Compound	Symmetry	Method	Result
monoclinic ordered In0.5Ga0.5F2	C2/c	r2SCAN+rVV10	average atomic basin volume of indium from Bader analysis 33.0 Å^3; average atomic basin volume of gallium from Bader analysis 6.6 Å^3; average atomic basin volume of fluorine from Bader analysis 14.9 Å^3
orthorhombic MgPtO2	Cmmm	r2SCAN	average atomic basin volume of magnesium from Bader analysis 4.6 Å^3; average atomic basin volume of platinum from Bader analysis 16.2 Å^3; average atomic basin volume of oxygen from Bader analysis 12.0 Å^3
hexagonal Rh6In2Sn3B2	P-62m	r2SCAN	average atomic basin volume of rhodium from Bader analysis 17.5 Å^3; average atomic basin volume of indium from Bader analysis 19.2 Å^3; average atomic basin volume of tin from Bader analysis 18.0 Å^3; average atomic basin volume of boron from Bader analysis 6.9 Å^3
tetragonal Zr2CrNiIr2Al2	P-4m2	r2SCAN	average atomic basin volume of zirconium from Bader analysis 12.5 Å^3; average atomic basin volume of chromium from Bader analysis 13.6 Å^3; average atomic basin volume of nickel from Bader analysis 14.8 Å^3; average atomic basin volume of iridium from Bader analysis 27.4 Å^3; average atomic basin volume of aluminum from Bader analysis 8.2 Å^3
rhombohedral Sr2NiIrZn6	R-3m	r2SCAN	average atomic basin volume of strontium from Bader analysis 20.4 Å^3; average atomic basin volume of nickel from Bader analysis 16.6 Å^3; average atomic basin volume of iridium from Bader analysis 28.2 Å^3; average atomic basin volume of zinc from Bader analysis 19.4 Å^3
orthorhombic ErFe5P3	Pnma	r2SCAN	average atomic basin volume of erbium from Bader analysis 13.9 Å^3; average atomic basin volume of iron from Bader analysis 10.9 Å^3; average atomic basin volume of phosphorus from Bader analysis 16.6 Å^3
tetragonal Y2Au3Al4Sn	P-4m2	r2SCAN	average atomic basin volume of yttrium from Bader analysis 16.9 Å^3; average atomic basin volume of gold from Bader analysis 34.1 Å^3; average atomic basin volume of aluminum from Bader analysis 9.3 Å^3; average atomic basin volume of tin from Bader analysis 27.7 Å^3
monoclinic Sc3In7	C2/m	r2SCAN	average atomic basin volume of scandium from Bader analysis 13.4 Å^3; average atomic basin volume of indium from Bader analysis 26.7 Å^3
orthorhombic YPtAl4	Cmcm	r2SCAN	average atomic basin volume of yttrium from Bader analysis 16.1 Å^3; average atomic basin volume of platinum from Bader analysis 36.1 Å^3; average atomic basin volume of aluminum from Bader analysis 14.5 Å^3
monoclinic Ag2Sn2Te3	P21/c	r2SCAN+rVV10	average atomic basin volume of silver from Bader analysis 21.4 Å^3; average atomic basin volume of tin from Bader analysis 27.2 Å^3; average atomic basin volume of tellurium from Bader analysis 35.2 Å^3
YScAu2Si2	P3m1	r2SCAN	average atomic basin volume of yttrium from Bader analysis 15.2 Å^3; average atomic basin volume of scandium from Bader analysis 10.9 Å^3; average atomic basin volume of gold from Bader analysis 25.6 Å^3; average atomic basin volume of silicon from Bader analysis 18.5 Å^3
orthorhombic KTlSeO4	Cmcm	r2SCAN	average atomic basin volume of potassium from Bader analysis 20.3 Å^3; average atomic basin volume of thallium from Bader analysis 30.1 Å^3; average atomic basin volume of selenium from Bader analysis 8.4 Å^3; average atomic basin volume of oxygen from Bader analysis 18.1 Å^3